LiPd2Sn in Fm-3m, (110) surface, 6.7 Å film / r2SCAN meta-GGA / theoretical band gap 0.0 eV
tetragonal PrSbTe in P4/nmm / HSE06 hybrid DFT / theoretical band gap 0.0 eV